Compound  Space group  System  Method  Remark  Result
a shorted capacitor of polar (Pca21) Hf0.5Zr0.5O2 (001) between Pd(110) electrodes  -  8 cation planes thick, ordered alloy, fcc Pd strained to fit the film, abrupt single-domain model, polarization counted from cubic fluorite  RPBE on r2SCAN+rVV10 geometries  the same calculation in r2SCAN+rVV10 missed its lab check; an electrode reconstructed; includes any change in the interface's bonding  Δφ<sub>Bn</sub> on switching P from pointing toward the electrode to pointing away from it -0.48 eV
Os  P63/mmc  C migration by the interstitial mechanism, at the highest saddle for diffusion along [001], C next to 3 Os  r2SCAN  -  minimum C-Os distance 1.85 Å; distance from C to the nearest ideal Os lattice site 1.58 Å; carbon hopping distance 2.16 Å
the reaction CH3CHCHC(CH3)O* → CH3CCHC(CH3)O* + H* on Al/Cu-terminated θ-CuAl2(101)  -  -  optB88-vdW//rev-vdW-DF2  not checked against measurements; the surface itself rearranges  reaction energy E<sub>rxn</sub>, non-interacting separate adsorbates 0.31 eV
amorphous In-Ga-Zn-O (In:Ga:Zn = 3:1:1)  -  O atom (bonded to 2 In and 1 Ga; to 3 In and 1 Ga without the defect; 3.47 Å from the defect) at an O vacancy holding one H (charge +1; as H on metal; the missing O was bonded to 2 In and 2 Zn; nearest metals Zn at 1.5 Å, In at 2.2 Å, In at 2.3 Å, Zn at 2.3 Å and Zn at 3.4 Å)  HSE06 on r2SCAN geometries  such values missed their lab check; a learned potential made the glass  NQCC C_Q for ¹⁷O 4.69 MHz
a single Mn adatom on Cu(110) under 3% of biaxial compression  -  -  transition-state theory on r2SCAN+rVV10  not checked against measurements; the prefactor is assumed, and may be tenfold off; only a scale, as the barrier is under 3 kT  exchange rate per path with a surface atom at 400 °C 1.3e+11 s⁻¹
amorphous In-Ga-Zn-O (In:Ga:Zn = 1:4:1)  -  Zn atom (bonded to 4 O; 3.65 Å from the defect) at an O vacancy with one H 3.1 Å away (charge -1; as H on metal; the missing O was bonded to 3 Ga; the metals nearest to the vacant site are Ga at 1.6 Å, Ga at 2.3 Å, Ga at 2.6 Å, Ga at 3.0 Å and Zn at 3.2 Å)  r2SCAN  not checked against measurements; a learned potential made the glass; it may ionize in a larger cell; metals trap two of the electrons, and in HSE06 such forms are almost never as stable as charge +1; includes a lasting rearrangement of the glass; without the cell's charged background, about 0.2 eV higher per unit of positive charge; with the core hole its sign may differ  initial-state ΔBE(Zn 1s) vs. the Zn mean in the defect-free film 0.12 eV; Zn 1s BE shift (initial state only, same atom, defective minus pristine) -0.06 eV
fluorinated monoclinic HfO2(-111), with 18.3 F per nm², after adding 6.1 HF per nm²  -  one impact of a neutral 25 eV Ar atom, incidence ⊥ surface, H 1.12 Å off the incident axis at depth 2.2 Å, O 0.58 Å off it at depth 2.9 Å, slab T = 0 K, depth from the top host atom (+ below, − above)  r2SCAN molecular dynamics  the total energy wasn't well conserved; one trajectory, not a mean  lattice kinetic energy of the slab at time 36.7 fs 0.04 eV; lattice kinetic energy of the slab at time 42.7 fs 0.57 eV; lattice kinetic energy of the slab at time 48.3 fs 5.12 eV; lattice kinetic energy of the slab at time 81.4 fs 10.71 eV; lattice kinetic energy of the slab at time 158.7 fs 7.18 eV; lattice kinetic energy of the slab at time 224.4 fs 9.45 eV
a-InGaZnO<sub>4</sub>  -  O atom (bonded to 1 In, 1 Ga and 1 Zn; 3.18 Å from the defect) at an O vacancy with one H 4.2 Å away (charge -1; as H on metal; the missing O was bonded to 2 In, 1 Ga and 1 Zn; the metals nearest to the vacant site are In at 1.6 Å, In at 2.0 Å, Zn at 2.2 Å, Ga at 3.3 Å and Ga at 3.4 Å)  r2SCAN  such values missed their lab check; a learned potential made the glass; metals trap two of the electrons, and in HSE06 such forms are almost never as stable as charge +1  NQCC C_Q for ¹⁷O 5.74 MHz; quadrupolar asymmetry parameter η<sub>Q</sub> 0.29